HSE06 on r2SCAN geometries gives an O atom (bonded to 2 Ga and 1 Zn at 1.85 to 1.98 Å) in InGaZnO₄ in the amorphous state (quenched sample no. 1, free of defects) (remark: such values missed their lab check; a learned potential made the glass) a quadrupole coupling C_Q of ¹⁷O of 5.39 MHz.